Compound, Space group, Case, Functional, Remark, Result
pre-reaction complex of the gas-phase ligand exchange MoO2I2 + AlH3 → MoH(O)2I + AlH2I, -, multiplicity: singlet, r²SCAN-D4//ωB97X-D3(BJ), not checked against measurements, relative enthalpy ΔH at 298 K (isolated reactants taken as zero) -90.9 kJ mol⁻¹
nickel monoaluminide, "Pm-3m, cubic", "compressed along the [111] axis, cell otherwise free to relax", r2SCAN, past the first instability in r2SCAN, compressive true stress σ_true at 12% compressive strain 68.2 GPa; compressive true stress σ_true at 14% compressive strain 87.4 GPa; compressive true stress σ_true at 16% compressive strain 109.4 GPa; compressive true stress σ_true at 18% compressive strain 134.4 GPa; compressive true stress σ_true at 20% compressive strain 163.2 GPa; compressive true stress σ_true at 22% compressive strain 196.5 GPa
OH-terminated amorphous SiO2 (4.1 OH nm⁻²), -, "surface O atom (bonded to Si, and to Hf of the adsorbate; 0.5 Å below the adsorbate-free surface's top heavy atom; one of 3 alike) beside the adsorbed product of the step O-H* + (O)2Hf(C5H5)(NMe2)* → (O)3Hf(C5H5)* + HNMe2 (earlier: HfCp(NMe2)3 binds at O-H and loses NMe2 as HNMe2, then the grafted group loses NMe2 as HNMe2 to another O-H), coverage = 0.69/nm2", r²SCAN on r²SCAN+rVV10 geometries, "one small patch, and a learned potential made the glass; the surface is metastable, as it has a lower form; the product may have lower forms", "ground-state Bader charge of O -1.45 e; final-state Bader charge of O, including the core-hole charge -0.83 e; full span of initial-state O 1s XPS shifts within the set of like atoms (highest − lowest) 0.28 eV"
amorphous HfO2 surface with an OH density of 6.7 nm⁻², -, "reaction GaMe3 → GaMe2* + Me* (GaMe3 = trimethylgallium), 1.19 nm² of surface per supercell", ωB97M-V//r²SCAN+rVV10, r2SCAN+rVV10 missed its lab check on barriers; one patch of a glass that a learned potential made, E_a from the adsorbed state 0.70 eV; TS energy relative to separated reactants -0.42 eV
zinc blende gallium antimonide, -, "Ge-on-Ga substitution, q = +1, without phonon-carrier scattering", PBEsol (partly with r²SCAN force constants) + T-matrix and Boltzmann transport, the same calculation in r2SCAN missed its lab check on dopants that give free carriers; the defect's scattering is probably a little low; the change in the bonds probably reaches beyond the atoms calculated; the host's gap nearly or wholly closes in this functional, "k_L (300 K, defect conc. 1e17 cm⁻³) 29.9 W/(m·K); lattice thermal conductivity (LTC) with 1 × 10^18 defects/cm^3 at T = 300 K 29.9 W/(m·K); phononic thermal conductivity at 300 K with 1 × 10¹⁹ defects per cubic centimetre 29.7 W/(m·K); κ_ph (T = 300 K, N_def = 1 × 10²⁰ cm⁻³) 28.1 W/(m·K); lattice part of the thermal conductivity at 300 K with 1 × 10²¹ defects per cm³ 21.0 W/(m·K)"
isolated system of one neutral calcium atom and one neutral krypton atom, -, "lowest-lying state found, central collision (b = 0), energy in the centre-of-mass frame", scalar-relativistic MP2, not checked against measurements, r_min(E = 1 eV) 2.523 Å; r_min(E = 3 eV) 2.149 Å; r_min(E = 10 eV) 1.784 Å; r_min(E = 30 eV) 1.449 Å; r_min(E = 300 eV) 0.808 Å; r_min(E = 1000 eV) 0.546 Å
corundum (aluminum oxide), -, "complex formed by a Zn-on-Al substitution and an O vacancy, charge state +1", r2SCAN, such values missed their lab check, "oxygen 1s initial-state core-level shift (CLS) in binding energy with respect to the pristine crystal, for the one atom with the lower value among 2 inequivalent types 2.2 Å from the center of the defect 0.18 eV; initial-state O 1s core-level binding energy shift relative to the pristine crystal for an atom 2.2 Å from the defect center (higher value of 2 inequivalent site types at that distance) 0.36 eV; O 1s core-electron binding energy shift ΔCEBE referenced to defect-free bulk (initial-state model, mean of 2 atoms at a distance of 2.3 Å from the defect centre) 0.17 eV; initial-state chemical shift of the oxygen 1s binding energy for one atom 2.7 Å from the centre of the defect, referenced to the perfect lattice 0.88 eV; oxygen 1s initial-state core-level shift (CLS) in binding energy with respect to the pristine crystal, for the one atom with the lower value among 2 inequivalent types 2.9 Å from the center of the defect 0.64 eV; initial-state O 1s core-level binding energy shift relative to the pristine crystal for an atom 2.9 Å from the defect center (higher value of 2 inequivalent site types at that distance) 0.75 eV"
amorphous In-Ga-O with In:Ga = 3:1, -, "In atom (neighbours O at 2.04, 2.13, 2.13, 2.16 and 2.20 Å; nearest metal Ga at 3.20 Å; 3.71 Å from the defect) at interstitial H (charge +1; as a hydroxyl; nearest metals In at 2.6 Å, In at 2.7 Å, In at 2.8 Å, Ga at 2.9 Å and In at 3.5 Å)", HSE06 ΔSCF on r²SCAN geometries, "not checked against measurements; a learned potential made the glass; without the cell's charged background, about 0.2 eV higher per unit of positive charge", In 3d core-level binding energy shift relative to the In average in the defect-free film -0.04 eV